When the reaction [C5H9O2]* + Ru(tmm)(CO)3 → [C5H9O2]Ru(tmm)(CO)2* + CO (Ru(tmm)(CO)3 = tricarbonyl(trimethylenemethane)ruthenium) at a full inhibitor layer of pivalic acid (bound by tBuCOOH + OH* → C5H9O2* + H2O; 0.7 per nm²) on amorphous SiO2 with a methylated surface, used as a model of SiOCH, having 2.8 Si-CH3 and 1.4 OH per square nanometer (cell footprint 1.45 nm², gas pressure set to 10 Pa) is calculated with transition-state theory on HSE06-D3(BJ)//r²SCAN+rVV10 (remark: not checked against measurements; an unconfirmed saddle; one patch of a glass that a learned potential made; the slab may have a lower form; with estimated vibrations), the log10(r_net / s⁻¹) per site at 150 °C, competing reactions neglected is -19.8, the log10(r_net / s⁻¹) per site at 250 °C, competing reactions neglected is -16.2 and the log10(r_net / s⁻¹) per site at 350 °C, competing reactions neglected is -13.6.